Computed values

At the PBEsol level, diffusion of the pair of substitutional Al and a vacancy on Si sites along the (211) twin boundary in C11b MoSi2 (remark: not checked against measurements) shows a segregation energy from the same defect in bulk MoSi2 (negative if bound) of -1.36 eV.